Simulation summary

Q: What does PBE give for CdZn₅O₆ (space group No. 8) (-3% biaxial strain in the (010) plane)?
A: The longest distance from O to its first shell of neighbours is 2.187 Å and the strain normal to the (010) plane is 3.552 %.

Q: What does PBE give for SrPbGeO₄ (space group No. 19) (+0.75% biaxial strain in the (010) plane)?
A: The longest distance from O to its first shell of neighbours is 1.800 Å and the strain normal to the (010) plane is -0.447 %.